DFT results

| formula | symmetry | case | theory | γ_surf [J m-2] |
|---|---|---|---|---|
| Ac2RuPtGe2 | Imm2 | (112) surface | r²SCAN | 0.99 |
| (110) cubic Sc3BTe surface | Pm-3m | - | r2SCAN+rVV10 | 1.41 |